LaPdCuSn2 (space group P4/nmm, #129), (100) surface, film thickness 4.5 Å by r2SCAN+rVV10 => density of electronic states g(E) within roughly 0.2 eV on either side of the Fermi level 0.695 states/eV per atom